La3HfO (space group No. 221) / r2SCAN+rVV10 / net magnetic moment 0.00 μB/atom
Cu2HgSnTe3Se (space group Cm) / r2SCAN+rVV10 / bulk modulus 54 GPa
CuCd2GaTe4 (space group I-4), temperature: 300 / r2SCAN+rVV10 / lattice thermal conductivity along c at 300 K by the Boltzmann equation in r2SCAN 4.45 W/(m K)
Li2ZrWO6 (space group No. 146), (01-15)-oriented surface / DFT (r2SCAN) / surface energy 1.33 J/m2
DyNi4P2 (space group No. 136) / DFT (r2SCAN) / bulk modulus 185 GPa
Nd2BC (space group No. 12) / anisotropic Eliashberg theory in r2SCAN / superconducting temperature by anisotropic Eliashberg theory in r2SCAN 1.4 K
Ba2Zn (space group I4/mmm) / rev-vdW-DF2 / net magnetic moment 0.00 μB/atom
Mg2Rh4GaGe (space group No. 123) / r2SCAN, from the optical spectrum / plasma energy of the free electrons 4.61 eV
Na2Nb4O11 (space group R-3c) / r2SCANh / net magnetic moment 0.00 μB/atom
NaSn3Se4 (space group No. 139), (101)-oriented surface / r2SCAN+rVV10 / surface energy 0.38 J/m2
Li10BaMg2 (space group No. 69) / isotropic Eliashberg theory in PBEsol / superconducting temperature by isotropic Eliashberg theory 0.3 K
Rb3Cd4 (space group No. 63) / r2SCAN+rVV10 / net magnetic moment 0.00 μB/atom
ZnInAsSe (space group No. 31), temperature: 600, bands: hse06, carriers: holes, doping: 19 / phonons at Γ and the response to a field (r2SCAN+rVV10) / static permittivity, as AMSET was given it 12.2 / polar phonon's effective energy 28 meV
orthorhombic LaCrO3 / Boltzmann equation in r2SCAN (remark: without scattering by spins) / ratio of the best direction's lattice thermal conductivity to the worst's at 300 K by the Boltzmann equation in r2SCAN 1.36 / lattice thermal conductivity in its worst direction at 300 K by the Boltzmann equation in r2SCAN 4.79 W/(m K) / mean lattice thermal conductivity at 300 K by the Boltzmann equation in r2SCAN 5.89 W/(m K) / mean lattice thermal conductivity in r2SCAN at 300 K in grains of 20 nm 2.63 W/(m K); vs measured: thermal conductivity 0.04 W/(cm K) (perovskite)
Y2Co5B4 (space group Fmmm) / DFT (r2SCAN) / formation energy -0.45 eV/atom
Ti8C4N3 (space group C2/m) / DFT (r2SCAN) / spin polarisation of the current, negative for the minority spin 0.00 % / lowest plasma frequency of any direction 3.31 eV / highest plasma frequency of any direction 3.85 eV / resistivity times mean free path 17.7 10⁻¹⁶ Ω m² / resistivity times mean free path, along the best axis 15.9 10⁻¹⁶ Ω m² / resistivity times mean free path, along the worst axis 19.4 10⁻¹⁶ Ω m²
Hf4BN3 (space group No. 221) / the Boltzmann equation for a metal (on r2SCAN's electron-phonon coupling, with PBEsol's spin-orbit correction) / mean free path of electrons at 300 K in r2SCAN, with any correction for spin-orbit coupling 6.3 nm / phonon-limited resistivity at 300 K in r2SCAN, with any correction for spin-orbit coupling 22.55 μΩ cm / resistivity at 300 K of a square wire 8 nm wide in r2SCAN, with any correction for spin-orbit coupling 33.5 μΩ cm / Drude lifetime of the electrons at 300 K in r2SCAN, with any correction for spin-orbit coupling 6.8 fs / ratio of the highest to the lowest resistivity by direction 1.00 / phonon-limited resistivity at 300 K along the best direction 22.55 μΩ cm
GdNiSi3 (space group No. 65), transition: Néel / r2SCAN+U linear response / mean-field Néel temperature by linear response 40 K / Curie-Weiss temperature by linear response -33 K / magnon bandwidth by linear response 4 meV / magnon speed by linear response 1.5 km/s
Mg2ZnTe3 (space group No. 9) / HSEsol / calculated least direct gap 2.86 eV / calculated band gap with spin-orbit coupling 2.57 eV / density 4.39 g/cm³ / energy above competing phases 12 meV/atom
Zn2TeS (space group No. 122) / full matrix elements in PBEsol, on HSE06's bands / electron mobility from full matrix elements 760 cm²/(V s)
Ba2ZnSe3 (space group No. 62) / r2SCAN+rVV10 / lattice thermal conductivity in its best direction at 300 K by the Boltzmann equation in r2SCAN 2.15 W/(m K)
Rb2MnCl6 (space group No. 225) / DFT (r2SCAN) / formation energy -1.75 eV/atom
Mg2HgSe3 (space group No. 9), (010)-oriented surface / r2SCAN+rVV10 / ionization energy 6.32 eV
CdI2-type ZrSe2 / HSE06, with r2SCAN's spin-orbit correction / calculated band gap in the photodiode 0.83 eV